With transition-state theory on ωB97M-V//r²SCAN+rVV10, we obtain for triethylaluminium adsorbed on a full inhibitor layer of (dimethylamino)trimethylsilane (bound by SiMe3(NMe2) + H* → SiC3H9* + C2H7N; 2.8 per nm²) on a-SiO<sub>2</sub> (4.1 OH/nm²) (1.45 nm² supercell, gas pressure 10 Pa) (remark: not checked against measurements; one patch of a glass that a learned potential made; the slab has a lower form; with estimated vibrations) a log10(equilibrium coverage) of the molecularly adsorbed species at 250 °C, as a fraction of sites and with reactions neglected of -6.6.